compound  symmetry  system  theory  remark  total magnetic moment per atom [Bohr magnetons per atom]  lab value
U3Sb4  I-43d  -  HSE  -  1.12  saturation moment per atom 0.669 μB (Th3P4 type)
Zr4MnPdP2  Pm  -  SCAN  -  0.30  -
tetragonal Fe$_4$PtMn$_4$  I4/mmm, no. 139  -  mBEEF  -  3.07  -
orthorhombic Mn$_3$B$_4$  Immm, no. 71  under biaxial strain of -2.4% in the (100) plane  LDA  -  0.50  -
rhombohedral Cr$_3$Zn$_3$O$_8$  R$\bar{3}$m, no. 166  collinear up-up-down state  MS1  -  0.18  -
Cs2LiCrF6  P-3m1  -  GGA-PBEsol  -  0.30  -
orthorhombic Mn$_3$Cu$_2$Zn$_3$  Immm, no. 71  -  GGA-PBEsol  -  1.10  -
TaMnCo2  P4/mmm  spins 120° spiral  LDA  -  0.00  -
tetragonal FeCo$_5$Al$_4$  P4/mmm, no. 123  under an applied pressure of 5 GPa  MN15-L  -  0.51  -
orthorhombic ZrCrRh$_2$  Pmmm, no. 47  -  HLE17  -  0.00  -
monoclinic LiLu$_2$RuO$_6$  C2/m, no. 12  in the unit cell of LiLa$_2$RuO$_6$  GGA-PBEsol  -  0.29  -
tetragonal TiNb$_2$Mn$_3$  P4/mmm, no. 123  +2.4% axial strain in the [001] direction  GGA-PBEsol  -  0.00  -
orthorhombic Fe$_5$Pt$_4$Pd  Pmmm, no. 47  under an applied pressure of 8 GPa  r²SCAN-L  -  1.61  -
trigonal Ti2SiCrC4  P3m1  using the Ti2SiMoC4 cell parameters  OFR2  -  0.25  -
tetragonal manganese distannide  I4/mcm, no. 140  -  SCAN  -  0.80  -
orthorhombic iron(II) selenate  Cmcm, no. 63  -  HSE  not the ground state; doubtful: it relaxed to a cell whose proportions differ from the given one's by over 8%  0.67  -
tetragonal Pt$_3$Ni$_4$Cu  I4/mmm, no. 139  under an applied pressure of 10 GPa  HISS  -  0.51  -
trigonal HfVSnS$_6$  P3m1, no. 156  ferromagnetic (10$\bar{1}$0) planes stacked antiferromagnetically  rev-vdW-DF2  -  0.00  -
cubic HfFe$_2$  Fd$\bar{3}$m, no. 227  ↑↑↓↓ spin order  TM  -  0.00  HfFe2 (MgCu2 type, Fd-3m): saturation moment per atom 0.973 μB
Rh5PtNi4  P3m1  -2.4% uniaxial strain along [0001]  r²SCAN  -  0.66  -
rhombohedral BiTiF$_6$  R$\bar{3}$, no. 148  -  SCAN+rVV10  -  0.12  -
tetragonal PtNi$_4$  I4/m, no. 87  under biaxial strain of +1.6% in the (001) plane  PBEsol+SOC  -  0.55  -
trigonal MgMn$_3$Se$_2$Te$_2$  P3m1, no. 156  in the unit cell of MgZn$_3$Se$_2$Te$_2$  vdW-DF2  -  1.85  -
tetragonal FeRh$_2$Ag  P4/mmm, no. 123  -  GGA-PBEsol  not the ground state  0.47  -